When randomly distributed substitutional Zr on Al sites in aluminum (Fm-3m) (concentration of 5.8 per 100 host sites) is calculated with PBEsol, the root-mean-square displacement of the atoms from their lattice sites is 0.06 Å and the largest principal strain against the perfect crystal at equal volume (in any cell, uncertain by up to 2 points) is 0.9 %.